HSEsol predicts that Cd15AlGe15BiAs32 in P1, no. 1 has a density ρ of 5.61 g/cm^3 and a decomposition energy (negative if stable) of 34 meV/atom.

r2SCAN predicts that MnLi2Te2 in R3m, no. 160 has a cell volume per atom of 27 Å3/atom.

HSE06 predicts that Zr2CsN3 in P-3m1, no. 164 has a calculated energy gap of 2.0 eV.

r2SCAN predicts that a (0001)-oriented Nb4Ta3N8 surface in P-6m2, no. 187 has a vacuum work function of 6.4 eV.